DFT results

When RbNa2RhH6 in P-3m1 is calculated with r²SCAN shifted to the HSE06 gap, the long-wavelength limit of the optical refractive index n∞ is 1.70, the ε∞ is 2.87, the n at 589 nm is 1.75, the long-wavelength birefringence is 0.025, the birefringence Δn at 589 nm is 0.023 and the νd is 18.
We ran DFT-r2SCAN on YCr2SiC in Cmcm, No. 63 and found that its NN Cr–C separation is 1.87 Å, its NN Cr–Si separation is 2.45 Å and its NN Y–C separation is 2.66 Å.
We ran DFT-r2SCAN on AgSeS in R3m and found that its Ag-4d N(EF) per eV per Ag atom is 0.20, its Se-4p N(EF) per eV per Se atom is 0.65 and its S-3p N(EF) per eV per S atom is 0.48.
We ran DFT-r2SCAN on PdPt9Cu2 in P4/mmm, No. 123 and found that its resistivity × MFP, worst axis is 8.91 ×10⁻¹⁶ Ω m².